## orthorhombic BaO$_{6}$Cl$_{2}$ (Fdd2)
DFT-HSE06 results
a-axis lattice constant: 11.90 angstrom
unit-cell edge length b: 13.40 angstrom
unit-cell parameter c: 7.824 angstrom
calculated density: 3.239 g/cc
⟨d$_{NN}$⟩: 1.622 angstrom
minimum interatomic distance: 1.463 angstrom

## Cr$_{2}$GaC MAX phase, Sc-for-Cr substitution ($\mathrm{Sc_{Cr}}$), 1 of 16 replaced
DFT-r2SCAN results
remark: doubtful
a-axis lattice constant: 2.918 angstrom
unit-cell parameter c: 12.69 angstrom
average of the 3 shortest interatomic distances from the doping site: 2.184 angstrom
change in average atomic volume: 7.472 %

## monoclinic Ga$_{5}$SnP$_{2}$As$_{2}$Sb$_{2}$ (Cm), middle pair
DFT-r2SCAN results
a-axis lattice constant: 11.47 angstrom
unit-cell edge length b: 8.354 angstrom
unit-cell parameter c: 13.81 angstrom
d$_{min}$(Sn–Sn): 4.750 angstrom

## tetragonal Ag$_{2}$CuSbS$_{4}$ (I-42m)
DFT-r2SCAN results
a-axis lattice constant: 5.452 angstrom
unit-cell parameter c: 12.05 angstrom